Computed values

compound; symmetry; system; theory; result
Cs2Th3Te6; C2/m, no. 12; -; r2SCAN with the coupling to phonons; γ (r2SCAN) 35.61 mJ/(mol K²)
Mg2HgTe3; Cc, no. 9; -; DFT (r2SCAN); calculated Kane energy EP of the lowest direct interband transition 6.64 eV
Cd2ZnS3; Imm2, no. 44; -; hybrid DFT (HSE06); net spin moment 0.00 μB/atom
MnTiO3-I; -; (10-17) surface; r2SCAN+U; surface energy σ 0.96 J/m^2